DFT results

compound	space group	method	remark	mixing enthalpy with respect to Imma Ca₃SiO and Imma Ca₃GeO [meV/atom]
Ca6 Ge1 O2 Si1	Imm2	SevenNet-0+D3(BJ) (machine-learned potential)	-	-1.647
Ca12 Ge1 O4 Si3	Pmm2	rSCAN	doubtful: it includes the strain energy of another functional's geometry	-0.047